{"formula": "Al₂Se₃", "sg": "Cc, #9", "case": "(010) surface plane, 13.4 Å thick film", "xc": "PBE0@PBE", "computed E_g [eV]": 3.60, "measured": "bulk Al2Se3 (α, monoclinic, Cc): band gap 3.1 eV"}
{"formula": "KNbO₃", "sg": "Pm, #6", "case": "neutral oxygen vacancy (V_{O}) (6-fold site), cell size N_atoms = 30", "xc": "PBE", "maximum site-projected spin moment [Bohr magnetons]": 0.016}
{"formula": "LaEuVPO8", "sg": "I-4m2", "xc": "PET-OMat-S (machine-learned potential)", "compression modulus [GPa]": 96}
{"formula": "NaLiCl₂", "sg": "P4/mmm, #123", "case": "(110) surface plane, 13.4 Å thick film", "xc": "PBEsol", "ionisation energy [eV]": 6.70}